gas-phase reaction AuMe(vtms) → AuMe + SiMe3(vinyl), vtms: vinyltrimethylsilane by CCSD(T)//PBE0-D3(BJ) => DH_298 (bond dissociation enthalpy) 121.2 kJ/mol
the gas-phase reaction RuO4 + SiF(OSiH3)3 → RuO3(OSi(OSiH3)3)F, second reactant: a molecular model of a fluoride; surface modeled: silica by ωB97M-V//ωB97X-D3(BJ) (remark: not checked against measurements; a species has a lower, rearranged form) => ΔH_rxn at 298 K 138.7 kJ/mol, reaction free energy ΔG at 100 °C and 1 bar 196.9 kJ/mol, reaction free energy ΔG at 200 °C and 1 bar 213.4 kJ/mol, reaction free energy ΔG at 300 °C and 1 bar 229.8 kJ/mol, reaction free energy ΔG at 400 °C and 1 bar 246.1 kJ/mol
SiClN(C(CH₃)(NCH(CH₃)₂))(CH(CH₃)₂)(ad) on the (111) face of NiSi ending in a mixed Ni–Si layer by rev-vdW-DF2 (remark: this method missed its lab check; the surface itself rearranges) => formation energy relative to CH₄(g), NH₃(g), SiH₄(g), HCl(g) and H₂(g) 3.44 eV
Si-terminated bare CoSi₂(111) surface (outermost trilayer Si-Co-Si), surface Co atom (bonded to 7 Si, and to Br of the adsorbate; 0.5 Å below the adsorbate-free surface's top heavy atom) beside reacted HBr (split into Br (on Co and Si) and H (on Co)), coverage 0.91 per nm² by PBEsol ΔSCF on r²SCAN+rVV10 geometries (remark: its lab check passed, but had no case like this; its calibration, in a metal, may not carry over; other products may be lower) => Co 2p3/2 XPS peak position on a Fermi-referenced binding-energy scale calibrated with one measured line 778.28 eV
In₀.₅Ga₀.₅As(110)–Al₂O₃ interface structure, O atom (bonded to 3 Al at 1.75 to 1.84 Å; 4.0 Å into the amorphous Al2O3 from the interface) in a stack by r²SCAN ΔSCF on HSE06 geometries (remark: atoms' shifts narrowly missed their lab check; one small model of the interface; the alloy is an ordered stand-in) => O 1s BE shift (reference: mean peak position inside the amorphous Al₂O₃ film) 0.40 eV
IGZO in P2/m, #10, Si substituting for Ga next to Si substituting for Ga, Ga and Zn ordered in rows, charge +2, Ci but nearly C2h symmetry, local vibrational mode: the 7th highest of 8 by DFT-r2SCAN => proportion of the vibrational mode's kinetic energy carried by an O neighbour 1.66 Å away from the Si of the defect (greatest share of 4 such neighbours) 0.23, proportion of the vibrational mode's kinetic energy carried by an O neighbour 1.66 Å away from the Si of the defect (2nd greatest share of 4 such neighbours) 0.19, KE(O)/KE(mode) for O at 1.66 Å from defect Si (3rd highest ratio of 4 such atoms) 0.17, 4th largest fractional contribution to the kinetic energy of the mode among the 4 oxygen atoms 1.66 Å from the defect's silicon atom 0.14, fraction of the mode's kinetic energy on one of the two Si atoms of the defect 0.07, fraction of the mode's kinetic energy on the other of the two defect Si atoms 0.06
gas-phase reaction SiH3Cl + NH3 → SiH2Cl(NH2) + H2 by transition-state theory on PBE0-D3(BJ) (remark: not checked against measurements; the barrier from the reactants' complex may be much higher) => log10(k′/s⁻¹), with k′ the pseudo-first-order rate constant at 100 Pa co-reactant and 200 °C -10.7, log10(k′/s⁻¹), with k′ the pseudo-first-order rate constant at 100 Pa co-reactant and 300 °C -8.3, log10(k′/s⁻¹), with k′ the pseudo-first-order rate constant at 100 Pa co-reactant and 400 °C -6.6
gas-phase EI fragmentation pathway ZrOF₂ + e⁻ → ZrOF + F⁺ + 2e⁻ by B2GP-PLYP-D3(BJ)//ωB97X-D3(BJ) (remark: not checked against measurements) => thermodynamic threshold energy at 0 K 23.83 eV
diamond cubic silicon, Te–vacancy pair, charge -1, spin 1/2, about Cs symmetry, nucleus: Si with 4 Si at 2.36 Å, 4.01 Å from the atom with the most spin, mean of 2 alike by DD-PBE0 on HSE06 geometries => spin density integrated over the atom's Voronoi cell 0.018 electrons
the aqueous cleavage of the Si-N bond of SiF2-NH in the ring SiF2NH(SiH2NH)2 (a cluster model of silicon nitride) by HF2⁻, 3 further explicit waters, etchant at 1 mol/L, associative path by ωB97M-V/SMD//B3LYP-D4 (remark: this method missed its lab check) => electronic energy of the post-reaction complex with respect to the separated reactants -167.6 kJ/mol
β-Si3N4 in P63/m, C on Si's site, charge -1, spin 1/2, about C1 symmetry, nucleus: N with 1 C at 1.44 Å and 2 Si at 1.75 to 1.76 Å, 1.44 Å from the atom with the most spin by DFT-HSE06 (remark: this charge is never the stable one) => integrated p spin density inside the atomic PAW sphere 0.014 electrons
gas-phase dissociative electron attachment e⁻ + GeEtCl3 → GeCl3⁻ + C2H5 by B2GP-PLYP-D3(BJ)//ωB97X-D3(BJ) (remark: not checked against measurements) => thermodynamic threshold energy at 0 K -0.55 eV